Relaxed structures from a DFT study of Ge on As's site at the B core of the 30° Shockley partial in BAs (F-43m)

They can include metastable forms and reference structures, such as a clean host or a free molecule. Learned potentials proposed many of the starting structures, and made any amorphous part.

The defect in the dipole's cell (As287B288Ge, charge -1), relaxed in r2SCAN:
576
Lattice="18.0959 -16.6167 0.8433 17.1672 16.6167 -0.6945 0 0 13.5337" pbc="T T T"
As 10.553 7.951 -0.267
B 12.529 8.636 -0.168
B 24.257 8.637 -0.211
B 14.579 3.105 -0.057
As 14.528 5.177 -0.114
As 20.399 5.172 -0.092
B 16.484 5.865 -0.091
B 22.337 5.873 -0.137
As 16.465 7.937 -0.104
As 22.318 7.934 -0.146
B 18.421 8.624 -0.099
As 12.545 10.72 -0.147
As 18.425 10.695 -0.076
B 14.523 11.399 -0.085
B 20.378 11.382 -0.095
As 18.512 2.41 -0.02
B 20.448 3.105 -0.046
As 14.571 13.474 -0.017
As 20.402 13.453 -0.04
B 16.547 14.167 0.008
As 16.668 -0.351 0.087
B 12.798 0.332 0.076
B 18.598 0.338 0.067
B 22.658 -2.409 0.229
As 10.904 -0.387 0.152
B 10.939 -2.472 0.256
As 24.709 -5.851 0.379
B 9.051 -5.302 0.402
As 9.053 -3.282 0.398
As 26.683 -3.015 0.42
As 7.09 -5.937 0.499
B 26.682 -5.128 0.471
B 5.176 -2.474 0.609
As 5.228 -0.372 0.742
B 28.705 -2.374 0.775
B 3.344 0.351 0.829
As 34.774 -0.355 0.972
B 32.858 0.353 1.019
As 3.546 2.435 1.008
B 5.551 3.112 1.083
As 28.852 -0.294 1.157
As 5.595 5.191 1.157
B 29.111 3.185 1.297
As 29.138 5.233 1.324
B 7.581 5.856 1.319
B 25.25 5.912 1.444
B 9.567 8.663 1.39
As 9.648 2.366 1.498
As 27.178 2.52 1.487
As 11.565 5.171 1.495
As 23.321 5.188 1.54
As 13.517 7.945 1.54
As 25.239 7.959 1.451
B 11.608 3.092 1.564
B 23.357 3.122 1.578
As 17.471 5.173 1.61
B 13.53 5.866 1.558
B 19.418 5.864 1.599
As 19.396 7.93 1.588
B 15.483 8.63 1.583
B 21.343 8.619 1.557
As 15.494 10.705 1.609
As 21.342 10.681 1.577
B 17.458 11.393 1.626
As 8.094 -0.563 1.75
As 25.398 -0.289 1.74
B 21.533 0.349 1.727
As 15.577 2.412 1.661
As 21.432 2.41 1.65
B 17.521 3.103 1.658
As 17.498 13.467 1.688
B 19.456 14.161 1.679
B 17.749 -13.473 1.846
As 13.748 -0.361 1.802
As 19.61 -0.343 1.765
B 9.904 0.314 1.81
B 15.678 0.34 1.769
As 15.791 -14.173 1.855
As 17.797 -11.402 1.907
B 19.76 -10.712 1.924
As 19.779 -8.636 1.949
B 15.865 -7.944 1.946
As 15.851 -5.876 1.934
B 17.797 -5.183 1.922
As 17.757 -3.112 1.872
B 13.839 -2.433 1.886
B 19.7 -2.417 1.866
B 13.913 -10.698 1.959
As 13.919 -8.636 1.977
B 21.743 -7.948 1.992
As 21.738 -5.869 1.972
B 11.945 -5.21 1.991
B 23.705 -5.173 2.042
As 11.914 -3.143 1.95
As 23.662 -3.096 1.956
B 25.614 -2.353 2.019
As 25.695 -8.66 2.139
B 10.022 -7.98 2.079
As 10.015 -5.931 2.086
B 8.069 -2.57 2.08
As 27.677 -5.853 2.207
B 6.118 -5.255 2.215
B 27.165 0.568 2.186
As 6.129 -3.202 2.252
B 29.664 -5.192 2.377
B 6.348 0.317 2.413
As 29.704 -3.111 2.45
B 31.709 -2.44 2.527
As 2.384 -0.361 2.503
B 0.466 0.35 2.551
As 31.904 -0.354 2.696
B 30.027 0.349 2.776
As 6.556 2.386 2.768
As 30.078 2.452 2.928
B 28.167 5.922 3.037
B 8.578 3.03 3.093
B 26.206 3.285 3.139
As 8.578 5.139 3.057
As 26.206 5.288 3.132
As 10.554 7.953 3.117
B 10.555 5.854 3.151
B 22.343 5.872 3.244
As 22.321 7.934 3.236
B 12.529 8.638 3.217
B 24.265 8.627 3.172
As 12.543 10.724 3.24
As 12.62 2.402 3.305
As 24.323 2.454 3.275
B 14.574 3.102 3.328
B 20.451 3.113 3.333
As 14.525 5.175 3.27
As 20.401 5.178 3.292
B 16.482 5.864 3.292
As 16.465 7.937 3.279
B 18.421 8.625 3.283
As 18.428 10.697 3.306
B 14.52 11.4 3.303
B 20.383 11.384 3.287
As 20.417 13.457 3.34
B 18.609 0.339 3.442
B 24.358 0.363 3.384
As 18.517 2.412 3.362
As 14.564 13.476 3.374
B 16.539 14.168 3.398
As 18.701 -14.176 3.525
As 16.679 -0.351 3.468
As 22.467 -0.332 3.452
B 12.741 0.332 3.481
B 14.847 -13.464 3.575
B 20.678 -13.477 3.55
As 14.879 -11.396 3.629
As 20.732 -11.404 3.617
B 16.829 -10.706 3.61
As 16.842 -8.635 3.633
B 18.796 -7.945 3.637
As 18.785 -5.873 3.623
B 14.869 -5.19 3.626
B 20.739 -5.183 3.644
As 14.829 -3.121 3.579
As 20.696 -3.11 3.585
B 10.926 -2.459 3.644
B 16.763 -2.423 3.551
B 22.643 -2.404 3.606
As 10.81 -0.394 3.556
B 22.709 -10.722 3.679
As 11.003 -8.651 3.746
As 22.733 -8.639 3.7
B 12.943 -7.95 3.681
As 12.931 -5.889 3.671
B 24.708 -7.952 3.798
As 24.713 -5.857 3.762
B 9.027 -5.238 3.792
As 9.015 -3.172 3.79
As 26.7 -3.029 3.795
As 7.089 -5.934 3.883
B 26.689 -5.136 3.852
B 5.205 -2.478 3.989
B 27.23 0.566 4.003
B 28.734 -2.392 4.137
As 5.341 -0.391 4.1
B 3.414 0.342 4.183
As 34.75 -0.355 4.381
As 28.987 -0.318 4.418
B 32.829 0.352 4.432
As 3.559 2.429 4.383
B 5.558 3.106 4.455
As 5.599 5.188 4.535
B 29.132 3.193 4.647
As 27.211 2.515 4.719
As 29.144 5.238 4.697
B 7.583 5.854 4.701
B 9.566 8.663 4.775
As 9.622 2.355 4.888
B 11.595 3.082 4.949
As 11.559 5.165 4.88
As 23.318 5.193 4.933
B 13.527 5.862 4.941
B 25.249 5.915 4.856
As 13.516 7.942 4.923
As 25.238 7.961 4.854
B 21.341 8.618 4.94
As 25.521 -0.279 5.009
As 15.579 2.412 5.041
As 21.429 2.419 5.036
B 17.522 3.104 5.04
B 23.354 3.127 4.972
As 17.471 5.174 4.992
B 19.417 5.866 4.982
As 19.395 7.932 4.971
B 15.483 8.627 4.966
As 15.496 10.702 4.991
As 21.338 10.679 4.962
B 17.46 11.391 5.008
B 15.686 0.341 5.14
B 21.518 0.344 5.139
As 17.503 13.465 5.068
B 19.463 14.161 5.057
As 15.784 -14.173 5.246
B 17.745 -13.473 5.235
As 13.764 -0.361 5.168
As 19.59 -0.348 5.162
B 9.795 0.301 5.245
As 17.795 -11.401 5.293
B 13.917 -10.694 5.338
B 19.758 -10.71 5.31
As 19.779 -8.634 5.333
B 15.866 -7.943 5.33
As 15.851 -5.876 5.319
B 17.796 -5.184 5.307
As 11.918 -3.145 5.326
As 17.752 -3.113 5.258
As 23.678 -3.078 5.34
B 13.842 -2.433 5.263
B 19.695 -2.421 5.256
As 13.921 -8.634 5.36
B 21.745 -7.945 5.376
As 10.017 -5.934 5.45
As 21.741 -5.865 5.356
B 11.947 -5.211 5.369
B 23.708 -5.164 5.416
B 25.644 -2.344 5.383
As 25.695 -8.662 5.523
B 10.022 -7.982 5.452
B 8.042 -2.562 5.547
As 27.674 -5.851 5.594
B 6.113 -5.26 5.603
As 6.115 -3.211 5.651
B 29.658 -5.187 5.766
As 29.692 -3.101 5.846
B 31.691 -2.433 5.919
As 8.034 -0.558 5.911
As 2.415 -0.362 5.864
B 0.498 0.35 5.916
B 6.233 0.336 5.851
As 31.807 -0.341 6.111
B 29.858 0.382 6.199
As 6.529 2.398 6.163
As 30.03 2.465 6.318
As 8.574 5.14 6.443
B 28.173 5.909 6.418
B 8.567 3.033 6.48
B 26.268 3.117 6.512
As 26.24 5.199 6.509
B 10.553 5.853 6.535
As 10.554 7.951 6.5
B 22.337 5.874 6.629
As 22.317 7.935 6.62
B 12.53 8.636 6.598
B 24.257 8.637 6.556
As 12.546 10.72 6.62
B 24.511 0.378 6.738
As 12.629 2.403 6.684
As 18.51 2.412 6.747
As 24.347 2.439 6.653
B 14.578 3.105 6.71
B 20.446 3.108 6.72
As 14.527 5.177 6.653
As 20.398 5.176 6.674
B 16.484 5.865 6.675
As 16.465 7.937 6.663
B 18.42 8.626 6.668
As 18.425 10.696 6.691
B 14.523 11.398 6.682
B 20.378 11.382 6.672
As 20.402 13.453 6.727
As 22.556 -0.336 6.819
B 12.796 0.332 6.843
B 18.595 0.339 6.834
As 14.571 13.474 6.75
B 16.547 14.167 6.775
As 18.712 -14.176 6.905
B 20.686 -13.479 6.928
B 16.758 -2.424 6.937
As 10.903 -0.387 6.919
As 16.664 -0.352 6.854
B 14.824 -13.471 6.963
As 14.871 -11.399 7.014
As 20.736 -11.405 6.997
B 16.825 -10.708 6.994
As 16.841 -8.636 7.017
B 18.796 -7.945 7.021
As 18.787 -5.872 7.007
B 14.865 -5.19 7.01
B 20.743 -5.181 7.028
As 14.823 -3.12 6.964
As 20.702 -3.106 6.97
B 10.939 -2.472 7.023
B 22.657 -2.407 6.99
B 22.712 -10.725 7.06
As 10.997 -8.651 7.129
As 22.734 -8.64 7.082
B 12.94 -7.953 7.065
As 12.925 -5.89 7.056
As 24.71 -5.851 7.146
B 24.707 -7.95 7.179
B 9.051 -5.302 7.169
B 26.683 -5.128 7.238
As 9.053 -3.282 7.164
As 26.686 -3.015 7.188
As 7.09 -5.937 7.266
B 5.176 -2.474 7.376
B 28.707 -2.374 7.541
As 5.228 -0.372 7.509
B 3.344 0.351 7.596
As 34.775 -0.355 7.739
B 32.859 0.353 7.785
As 3.546 2.435 7.775
As 28.854 -0.294 7.922
B 5.551 3.112 7.85
As 5.595 5.191 7.924
B 29.113 3.185 8.063
As 29.138 5.233 8.091
B 7.581 5.855 8.085
B 25.251 5.912 8.211
As 25.238 7.959 8.219
B 9.567 8.662 8.156
As 9.649 2.366 8.265
As 27.179 2.522 8.254
B 11.608 3.092 8.331
As 11.565 5.171 8.262
As 23.32 5.192 8.308
B 13.53 5.866 8.325
As 13.517 7.945 8.307
B 21.343 8.62 8.325
As 21.342 10.682 8.344
As 15.576 2.412 8.428
As 21.434 2.419 8.413
B 17.521 3.103 8.427
B 23.359 3.126 8.35
As 17.47 5.173 8.377
B 19.417 5.866 8.366
As 19.395 7.932 8.354
B 15.483 8.63 8.35
As 15.494 10.705 8.376
B 17.458 11.393 8.394
B 19.457 14.161 8.446
As 8.094 -0.563 8.516
As 19.602 -0.348 8.529
As 25.395 -0.293 8.521
B 15.675 0.34 8.536
B 21.538 0.345 8.494
As 17.498 13.467 8.455
As 15.791 -14.173 8.622
B 17.749 -13.473 8.612
As 17.754 -3.113 8.64
B 19.699 -2.42 8.638
As 13.747 -0.361 8.569
B 9.904 0.314 8.577
As 17.797 -11.401 8.674
B 13.913 -10.698 8.726
B 19.76 -10.712 8.691
As 13.919 -8.636 8.744
As 19.779 -8.636 8.716
B 15.865 -7.944 8.713
As 15.851 -5.876 8.701
As 21.738 -5.869 8.741
B 17.797 -5.184 8.69
As 11.914 -3.144 8.717
As 23.665 -3.089 8.736
B 13.838 -2.433 8.653
B 10.022 -7.98 8.846
B 21.744 -7.948 8.758
B 11.945 -5.211 8.758
B 23.701 -5.171 8.803
B 8.069 -2.569 8.846
B 25.619 -2.356 8.789
As 25.695 -8.661 8.905
As 10.015 -5.932 8.853
B 27.167 0.57 8.939
As 27.677 -5.853 8.975
B 6.118 -5.255 8.982
As 6.129 -3.202 9.018
B 29.665 -5.192 9.143
As 29.705 -3.112 9.218
B 6.348 0.317 9.18
B 31.71 -2.44 9.294
As 2.384 -0.361 9.27
B 0.466 0.35 9.318
As 31.905 -0.354 9.462
B 30.028 0.349 9.543
As 6.556 2.386 9.535
As 30.079 2.453 9.696
As 8.578 5.139 9.824
B 28.167 5.922 9.804
B 8.578 3.03 9.86
B 26.206 3.284 9.907
As 26.206 5.288 9.9
B 10.555 5.854 9.918
As 10.554 7.953 9.884
B 24.265 8.627 9.94
As 24.323 2.455 10.047
As 14.525 5.175 10.037
B 22.343 5.872 10.013
As 16.465 7.936 10.046
As 22.321 7.934 10.004
B 12.528 8.638 9.984
As 12.543 10.724 10.007
As 12.62 2.402 10.072
As 18.517 2.412 10.129
B 14.574 3.102 10.096
B 20.452 3.112 10.105
As 20.401 5.177 10.055
B 16.482 5.864 10.059
B 18.421 8.625 10.051
As 18.428 10.696 10.073
B 14.52 11.4 10.07
B 20.383 11.384 10.054
As 14.564 13.476 10.141
As 20.417 13.457 10.107
As 16.679 -0.351 10.231
As 22.467 -0.33 10.232
B 12.741 0.332 10.248
B 18.609 0.339 10.215
B 24.358 0.365 10.16
B 16.539 14.168 10.165
As 18.701 -14.176 10.292
B 14.847 -13.464 10.342
B 20.678 -13.477 10.317
As 14.829 -3.121 10.347
B 16.763 -2.423 10.32
As 10.81 -0.393 10.323
As 14.879 -11.396 10.396
As 20.732 -11.404 10.384
B 16.829 -10.706 10.377
B 22.709 -10.723 10.446
As 16.842 -8.635 10.4
B 12.943 -7.95 10.448
B 18.796 -7.945 10.404
As 12.931 -5.889 10.438
As 18.785 -5.873 10.391
B 14.869 -5.19 10.393
B 20.739 -5.183 10.413
As 20.696 -3.11 10.358
B 10.926 -2.459 10.411
B 22.643 -2.403 10.383
As 11.003 -8.651 10.512
As 22.733 -8.639 10.467
As 24.713 -5.857 10.528
B 24.708 -7.953 10.561
B 9.027 -5.238 10.558
B 26.689 -5.136 10.618
As 9.015 -3.172 10.557
As 26.699 -3.029 10.567
As 7.089 -5.934 10.65
B 5.205 -2.478 10.756
B 27.224 0.559 10.762
B 28.734 -2.391 10.903
As 5.341 -0.391 10.867
B 3.414 0.342 10.95
As 34.749 -0.355 11.148
As 3.559 2.429 11.149
As 28.985 -0.318 11.181
B 32.828 0.352 11.199
B 5.558 3.106 11.222
As 5.599 5.189 11.302
B 29.131 3.193 11.413
As 27.211 2.511 11.486
As 29.144 5.238 11.464
B 7.583 5.855 11.467
B 9.566 8.664 11.542
As 11.559 5.165 11.647
B 25.249 5.915 11.624
As 25.238 7.961 11.621
As 9.622 2.355 11.655
B 11.595 3.082 11.716
B 23.351 3.125 11.744
As 23.318 5.19 11.701
B 13.527 5.862 11.709
B 19.418 5.863 11.749
As 13.516 7.942 11.69
As 19.395 7.929 11.738
B 15.483 8.627 11.733
B 21.342 8.618 11.708
As 21.338 10.679 11.729
As 25.525 -0.272 11.783
As 15.58 2.412 11.808
As 21.427 2.411 11.8
B 17.523 3.103 11.808
As 17.472 5.173 11.759
As 15.496 10.702 11.758
B 17.46 11.391 11.775
As 17.503 13.465 11.835
B 19.463 14.161 11.824
As 13.766 -0.36 11.934
As 19.597 -0.343 11.926
B 15.689 0.34 11.907
B 21.513 0.35 11.906
As 15.784 -14.173 12.013
B 17.745 -13.473 12.002
As 17.756 -3.112 12.026
B 13.842 -2.432 12.031
B 19.698 -2.417 12.028
B 9.796 0.301 12.013
As 17.795 -11.401 12.059
B 13.916 -10.694 12.105
B 19.758 -10.71 12.076
As 13.921 -8.634 12.127
As 19.779 -8.634 12.1
B 15.866 -7.943 12.097
B 21.745 -7.945 12.142
As 15.851 -5.875 12.086
As 21.742 -5.865 12.125
B 11.947 -5.211 12.136
B 17.796 -5.183 12.074
As 11.918 -3.144 12.093
As 23.673 -3.082 12.121
B 25.639 -2.341 12.149
B 10.023 -7.981 12.219
As 10.017 -5.934 12.217
B 23.711 -5.166 12.177
As 25.695 -8.661 12.289
B 8.042 -2.562 12.314
As 27.673 -5.851 12.361
B 6.113 -5.26 12.37
As 6.115 -3.211 12.418
B 29.657 -5.186 12.533
As 29.692 -3.1 12.614
As 2.415 -0.362 12.631
B 6.233 0.336 12.618
B 31.69 -2.433 12.686
As 8.034 -0.558 12.678
B 0.498 0.35 12.683
As 31.805 -0.341 12.877
As 6.529 2.398 12.929
B 29.855 0.383 12.966
As 30.029 2.465 13.085
B 8.567 3.034 13.247
As 8.573 5.141 13.21
B 28.174 5.913 13.185
B 26.265 3.124 13.278
As 26.244 5.201 13.276
B 10.553 5.853 13.301
As 24.353 2.429 13.419
B 24.515 0.378 13.499
As 12.629 2.403 13.451
Ge 22.561 -0.339 13.583
As 18.712 -14.176 13.671
B 14.823 -13.471 13.729
B 20.686 -13.479 13.695
As 14.824 -3.12 13.731
As 20.714 -3.109 13.737
B 16.759 -2.423 13.704
As 14.87 -11.399 13.781
As 20.736 -11.405 13.764
B 16.824 -10.709 13.761
B 22.712 -10.725 13.827
As 16.84 -8.638 13.784
As 22.734 -8.639 13.849
B 12.941 -7.952 13.831
B 18.794 -7.947 13.787
As 12.926 -5.889 13.822
As 18.785 -5.876 13.774
B 14.865 -5.189 13.777
B 20.735 -5.182 13.794
As 10.999 -8.65 13.896
B 24.707 -7.949 13.946
